DFT results

ZnInGaO4 (space group R3m), Al on Zn's site; r2SCAN with HSE06 band edges (remark: a further charge may be stable; this method missed its lab check); most positive thermodynamically stable charge state: 1 e; minimum stable charge q_min: 0.00 e